Calculated properties

Rb2VF4 (space group I4/mmm), -0.5% biaxial strain in the (001) plane | r²SCAN+D3(BJ) | computed VBM–CBM gap: 1.91 eV
rhombohedral graphite (C) (space group R-3m), at 1.5 GPa | LDA | computed VBM–CBM gap: 0.00 eV [expt.: C (diamond) at ambient pressure: band gap = 5.47 eV (near room temperature)]
C1 Si1 Sn2 (space group Cm) | HSE06 | computed VBM–CBM gap: 0.00 eV
Cs3 K1 Li2 P2 (space group Pm), strained +3.38% in shear between [001] and [010] | r²SCAN | computed VBM–CBM gap: 1.43 eV
As1 In7 N2 P4 (space group R3m) | rVV10 | computed VBM–CBM gap: 0.00 eV
In2 N7 Sc2 Y3 (space group R-3m) | EV93 | computed VBM–CBM gap: 1.00 eV
Ag2 Cd1 Ge1 Se1 Te3 (space group Cm) | r²SCAN (remark: doubtful: the gap is so narrow that the bands may be crossed or inverted) | computed VBM–CBM gap: 0.14 eV
Cd1 S2 Sn1 (space group R-3m) | HSE06 | computed VBM–CBM gap: 0.63 eV
Al5 Co1 Ni1 (space group Cm) | r²SCAN | computed VBM–CBM gap: 0.00 eV
Mg3Hf4Zr2 (space group P-1) | r²SCAN+SOC | computed VBM–CBM gap: 0.00 eV
Pd1 Rh1 (space group R-3m) | HSE06 | computed VBM–CBM gap: 0.00 eV
C2 Fe2 La1 (space group I4/mmm), ε_biax = +1.5% in the (001) plane | r²SCAN | computed VBM–CBM gap: 0.00 eV
Cl3 Cs1 Rb2 (space group P-3m1) | HSE06 | computed VBM–CBM gap: 6.17 eV
As10 Cu4 Sn1 (space group R3m) | HSE12s+SOC | computed VBM–CBM gap: 0.61 eV
ordered ZnSe0.25S0.75 (space group P-43m) | B1WC | computed VBM–CBM gap: 2.85 eV
CaMgTl2BrCl5 (space group P1), at 4 GPa | DD-r²SCANH | computed VBM–CBM gap: 5.40 eV